GGA-PBE predicts that AuB3As3 (space group Pm) has an average nearest-neighbor distance at the 3-coordinate As site of 2.166 angstrom.